Simulation summary

1. amorphous Al2O3 on amorphous InGaZnO4, interstitial O (charge 0; 2.3 Å into the amorphous Al2O3 from the interface; nearest its centre are O at 0.0 Å, O at 1.5 Å and Al at 1.9 Å) in a stack: PBEsol on HSE06 geometries (remark: atoms' shifts narrowly missed their lab check; one small model of the interface; includes a wider rearrangement of the stack; atoms move off their sites) defect-induced initial-state Al 2p CLS of a single atom at 2.8 Å from the centre of the defect 0.24 eV, defect-induced initial-state O 1s binding-energy shift for one atom 2.8 Å from the defect center (lower-valued of 2 site types at that distance) 0.43 eV, initial-state contribution to the defect-induced O 1s binding-energy shift ΔEB of an individual atom 2.8 Å from the defect center (algebraically higher of 2 distinct shifts at that distance) 0.80 eV, defect-induced initial-state O 1s CLS of a single atom at 2.9 Å from the centre of the defect 0.33 eV, defect-induced initial-state O 1s binding-energy shift for one atom 3.0 Å from the defect center (lower-valued of 2 site types at that distance) 0.02 eV, initial-state contribution to the defect-induced O 1s binding-energy shift ΔEB of an individual atom 3.0 Å from the defect center (algebraically higher of 2 distinct shifts at that distance) 0.28 eV
2. a-Al2O3/β-Ga2O3(-201), O vacancy (charge +2; 2.6 Å into the amorphous Al2O3 from the interface; nearest its centre are Al at 1.7 Å, O at 1.8 Å and O at 2.0 Å) in a stack: PBEsol on HSE06 geometries (remark: atoms' shifts narrowly missed their lab check; one small model of the interface; the glass has partly ordered; includes a wider rearrangement of the stack) defect-induced initial-state Al 2p CLS of a single atom at 3.4 Å from the centre of the defect 0.44 eV, defect-induced initial-state O 1s CLS of a single atom at 3.4 Å from the centre of the defect 0.73 eV, defect-induced initial-state O 1s binding-energy shift for one atom 3.5 Å from the defect center (lower-valued of 2 site types at that distance) 0.45 eV, initial-state contribution to the defect-induced O 1s binding-energy shift ΔEB of an individual atom 3.5 Å from the defect center (algebraically higher of 2 distinct shifts at that distance) 0.74 eV, defect-induced initial-state Al 2p CLS of a single atom at 3.6 Å from the centre of the defect 0.63 eV
3. amorphous Al2O3 film with TaN(001) top and bottom electrodes and 4.8 × 10¹⁴ cm⁻² of extra oxygen, Ta on Al's site (2.4 Å into the amorphous Al2O3 from the electrode's outer plane; nearest its centre are Ta at 0.0 Å, O at 1.9 Å and O at 1.9 Å) in a stack: PBEsol on r2SCAN geometries (remark: atoms' shifts narrowly missed their lab check; one small model of the interface; the stack has a lower, rebuilt form) defect-induced initial-state Al 2p CLS of a single atom at 3.4 Å from the centre of the defect 0.04 eV, initial-state ΔBE(Ta 4f) due to the defect (avg. of 2 atoms, 3.5 Å from defect center) -0.23 eV
4. amorphous Al2O3 on bixbyite In2O3(001), O vacancy (charge +2; 1.9 Å into the amorphous Al2O3 from the interface; nearest its centre are O at 1.9 Å, Al at 1.9 Å and O at 2.1 Å) in a stack: PBEsol on HSE06 geometries (remark: atoms' shifts narrowly missed their lab check; one small model of the interface; includes a wider rearrangement of the stack) defect-induced initial-state Al 2p CLS of a single atom at 2.7 Å from the centre of the defect 0.32 eV, defect-induced initial-state O 1s CLS of a single atom at 2.8 Å from the centre of the defect 0.20 eV, defect-induced initial-state O 1s CLS of a single atom at 2.9 Å from the centre of the defect -1.33 eV, defect-induced initial-state O 1s CLS of a single atom at 3.1 Å from the centre of the defect 0.51 eV, defect-induced initial-state O 1s binding-energy shift for one atom 3.2 Å from the defect center (lower-valued of 2 site types at that distance) 1.03 eV, initial-state contribution to the defect-induced O 1s binding-energy shift ΔEB of an individual atom 3.2 Å from the defect center (algebraically higher of 2 distinct shifts at that distance) 1.12 eV
5. non-crystalline HfO2 confined between the (001) faces of two Ti3AlC electrodes, F on O's site (1.8 Å into the amorphous HfO2 from the electrode's outer plane; nearest its centre are F at 0.0 Å, Al at 1.9 Å and Hf at 2.3 Å) in a stack: PBEsol on r2SCAN geometries (remark: atoms' shifts narrowly missed their lab check; one small model of the interface; the stack's own moments are left out) defect-induced initial-state Al 2p CLS of a single atom at 1.9 Å from the centre of the defect 0.26 eV, initial-state ΔBE(Hf 4f) due to the defect (avg. of 2 atoms, 2.3 Å from defect center) 0.33 eV, defect-induced initial-state O 1s binding-energy shift for one atom 2.6 Å from the defect center (lower-valued of 2 site types at that distance) 0.08 eV, initial-state contribution to the defect-induced O 1s binding-energy shift ΔEB of an individual atom 2.6 Å from the defect center (algebraically higher of 2 distinct shifts at that distance) 0.15 eV, defect-induced initial-state O 1s CLS of a single atom at 2.8 Å from the centre of the defect 0.12 eV, defect-induced initial-state O 1s CLS of a single atom at 3.0 Å from the centre of the defect 0.13 eV
6. Al2O3-covered 4H-SiC(0001), O vacancy (charge 0; 2.9 Å into the amorphous Al2O3 from the interface at the Si face (0001) of 4H-SiC; nearest its centre are Al at 1.6 Å, Al at 1.7 Å and Al at 2.2 Å) in a stack: PBEsol on HSE06 geometries (remark: atoms' shifts narrowly missed their lab check; one small model of the interface) defect-induced initial-state Al 2p CLS of a single atom at 3.1 Å from the centre of the defect -0.13 eV, defect-induced initial-state O 1s binding-energy shift for one atom 3.2 Å from the defect center (lower-valued of 2 site types at that distance) -0.17 eV, initial-state contribution to the defect-induced O 1s binding-energy shift ΔEB of an individual atom 3.2 Å from the defect center (algebraically higher of 2 distinct shifts at that distance) 0.10 eV, defect-induced initial-state O 1s CLS of a single atom at 3.3 Å from the centre of the defect 0.21 eV
7. Al2O3 on the As-terminated (001) face of In0.5Ga0.5As, regular As-As bond with added 2 H (charge 0; 1.2 Å into the In0.5Ga0.5As from the interface; nearest its centre are As at 1.2 Å, H at 1.4 Å and In at 2.5 Å) in a stack: PBEsol on HSE06 geometries (remark: atoms' shifts narrowly missed their lab check; one small model of the interface; the alloy is an ordered stand-in; atoms move off their sites) defect-induced initial-state Al 2p CLS of a single atom at 5.6 Å from the centre of the defect 0.03 eV, defect-induced initial-state O 1s CLS of a single atom at 5.7 Å from the centre of the defect -0.05 eV, defect-induced initial-state In 3d CLS of a single atom at 5.7 Å from the centre of the defect 0.17 eV
8. non-crystalline Al2O3 layer over a non-crystalline SiO2 underlayer, O vacancy with added 2 H (charge +4; 2.4 Å into the amorphous Al2O3 from the interface; nearest its centre are H at 0.7 Å, O at 1.1 Å and Al at 2.0 Å) in a stack: PBEsol on HSE06 geometries (remark: atoms' shifts narrowly missed their lab check; one small model of the interface; includes a wider rearrangement of the stack; an unsure alignment; atoms move off their sites; the passivant doesn't stay bonded at the defect) defect-induced initial-state Al 2p CLS of a single atom at 4.9 Å from the centre of the defect 1.61 eV, defect-induced initial-state O 1s CLS of a single atom at 5.1 Å from the centre of the defect 1.17 eV